First-principles data

Formula; System; Functional; Remark; Result
clean C54-TiSi₂(001); "Sn atom (in C2H6NSn; bonded to N, and to Si of the surface) of reacted Sn(NMe2)4 (split into C2H6NSn (on Si and Ti), 2 × C2H6N (on Ti) and C2H6N (on Si)), coverage 0.64 per nm²"; r2SCAN ΔSCF on r2SCAN+rVV10 geometries; "its lab check passed, but had no case like this; the thin slab distorts; the surface is metastable, as it has a lower form; its calibration, in a metal, may not carry over; other products may be lower"; Sn 3d5/2 core-level binding energy relative to EF (calibrated against one experimental peak) 485.50 eV
Cl/Si(100)-(2×1) (1 ML, one Cl per dimer atom); "Sn atom (in C4H12N2Sn; bonded to 2 N, and to 2 Cl of the surface) of reacted Sn(NMe2)4 (split into C4H12Cl2N2Sn (with Cl2 from the slab, with no bond to the surface) and 2 × C2H6N (on Si)), coverage 0.85 per nm²"; PBEsol ΔSCF on r2SCAN+rVV10 geometries; "its lab check passed, but had no case like this; its calibration, in a metal, may not carry over; other products may be lower; less sure, as electrons probably drifted into a level that the hole pulls down"; EB(Sn 3d5/2) (adsorbate-free surface E_vac = 0, calibrated to one experimental line) 491.88 eV
clean W(110) surface; "Sn atom (in C4H12N2Sn; bonded to 2 N, and to 4 W of the surface) of reacted Sn(NMe2)4 (split into C4H12N2Sn (on W) and 2 × C2H6N (on W)), coverage 0.88 per nm²"; PBEsol ΔSCF on r2SCAN+rVV10 geometries; "its lab check passed, but had no case like this; its calibration, in a metal, may not carry over; other products may be lower"; Sn 3d5/2 core-level binding energy relative to EF (calibrated against one experimental peak) 485.16 eV
amorphous HfO₂ film on amorphous In₃GaZn₂O₈; "added Sn atom (bonded to 6 O at 1.99 to 2.13 Å; 3.1 Å into the amorphous In3GaZn2O8 from the interface) at Sn on In's site with added H (charge +2; 4.4 Å into the amorphous In3GaZn2O8 from the interface) in a stack"; PBEsol ΔSCF on HSE06 geometries; "atoms' shifts narrowly missed their lab check; one small model of the interface"; Sn 3d5/2 binding energy relative to the valence band maximum of amorphous In₃GaZn₂O₈, calibrated to one measured peak 485.75 eV